Calculated properties

formula, symmetry, method, formation energy from the elements [eV atom⁻¹]
TiCrC2, "R-3m, rhombohedral", r2SCAN, -0.4